Computed values

Q: What does DFT-r2SCAN give for B4Fe2Mg (space group #71)?
A: The imaginary part of the interband dielectric function at 3 eV is 12 and the imaginary part of the interband dielectric function at 5 eV is 8.3.